First-principles data

RuAgZnSn (No. 216) by MACE-MPA-0 (machine-learned potential) -> atomic volume 16 A^3/atom
NaScW2O8 (I-4) by PET-OMAD-S (machine-learned potential) -> atomic volume 12 A^3/atom
Pt2Ag3Au3 (No. 69) by HSE12 -> atomic volume 17 A^3/atom
Ti3Pd5 (No. 123), (110) plane strained biaxially by +1.6% by MEAM (force field) -> atomic volume 16 A^3/atom